Simulation summary

The recoil ejection of Cl from the surface of Si(111), with one H on each top Si atom, then modified (H replaced by Cl: 0.9 per nm²) (kick along the outward normal to the Cl atom, which has 1 Cl-Si bond to the surface and is outermost, 1.15 nm² cell at 0 K, one trajectory after a recoil of 4.894 eV) was studied in r2SCAN molecular dynamics, where its outward normal displacement of Cl at t = 10.29 fs equals 0.51 angstrom, its outward normal displacement of Cl at t = 22.83 fs equals 1.04 angstrom, its outward normal displacement of Cl at t = 38.23 fs equals 1.56 angstrom, its outward normal displacement of Cl at t = 55.83 fs equals 2.02 angstrom and its outward normal displacement of Cl at t = 80.03 fs equals 2.54 angstrom.